amorphous phase of InGaZnO₄ (270 K/ps quench), O atom (bonded to 1 In and 3 Zn; to 1 In and 2 Zn without the defect; 2.60 Å from the defect) at interstitial H (charge -1; as a hydroxyl; nearest metals Ga at 2.5 Å, In at 2.7 Å, Zn at 3.0 Å, In at 3.4 Å and In at 3.5 Å) by r2SCAN (remark: not checked against measurements; a learned potential made the glass; it may ionize in a larger cell; metals trap two of the electrons, and in HSE06 such forms are almost never as stable as charge +1; without the cell's charged background, about 0.2 eV higher per unit of positive charge; with the core hole its sign may differ) => initial-state O 1s binding-energy shift (relative to its element's mean in the defect-free film) -0.02 eV, initial-state O 1s binding-energy shift (relative to the same atom without the defect) -0.04 eV